First-principles data

| crystal | space group | case | method | remark | result |
|---|---|---|---|---|---|
| YAl6 | P4/nbm | - | LDA | - | near-Fermi-level density of states (DOS, window half-width ≈ 0.4 eV) 0.292 states/eV per atom |
| Pd2Au5Zn | Pbam | Ni substituting for Au (site 3 of 3), 1 in 20 | r²SCAN | - | lattice parameter a 5.712 angstrom; unit-cell parameter b 11.44 angstrom; length of lattice vector c 3.958 angstrom; average distance from the impurity site to the 12 nearest atoms 2.792 angstrom; relative change in volume per atom -1.312 % |
| D03 Fe3Ge | - | substitutional Zn impurity at the Ge site (ZnGe), 1 in 8 | PET-OMat-S (machine-learned potential) | - | substitution energy 0.70 eV |
| yttrium disilicide | P6/mmm | substitutional Li impurity at the Si site (LiSi), 2.78% Li | HLE17 | - | near-Fermi-level density of states (DOS, window half-width ≈ 0.4 eV) 0.538 states/eV per atom |
| Na5Cl4Br (010) | C2/m | 6.0 Å film | TASK | - | ionisation energy 6.26 eV |
| TiPd2Au4 | C2/m | (100) surface, 13.5 Å film | HSE | - | workfunction 4.68 eV |
| YHfN2 | R-3m | - | HSE | doubtful: it includes the strain energy of another functional's geometry | formation enthalpy -1.86 eV per atom |
| scheelite-type UGeO4 | - | neutral vacancy on the Ge sublattice (VGe), 24-atom cell | MVS | - | net spin magnetisation per cell 4 μB; max. atomic spin moment ms 1.077 μB |